1. amorphous InGaZnO4, Zn atom (bonded to 4 O; 3.56 Å from the defect) at an O vacancy holding two H (charge 0; as two H on metals; the missing O was bonded to 1 In and 2 Ga; nearest metals Ga at 2.0 Å, Ga at 2.0 Å, In at 2.4 Å, Zn at 2.9 Å and Zn at 3.0 Å): LAK on r²SCAN geometries (remark: such values missed their lab check; a learned potential made the glass) quadrupole coupling C_Q of ⁶⁷Zn 21.4 MHz